Compound  Space group  Theory  DOS within ~0.4 eV of E_F [states/eV per atom]
Mg3Al13  Amm2  r2SCAN meta-GGA  0.325